DFT results

Within LDA, GaInSb2 in P3m1 is found to have a formation energy per atom of -0.07 eV per atom.

intermetallic FePtPd2Ni4 in Pmm2 ((010)-plane biaxial strain: +0.5%) was studied in EAM (force field), where its average volume per atom equals 12.4 Å³ per atom.